First-principles data

crystal & space group & method & net magnetic moment [μB per atom] \\
\hline
Sr2MnZnO2Te2 & Cm & GGA-PBEsol & 0.0 \\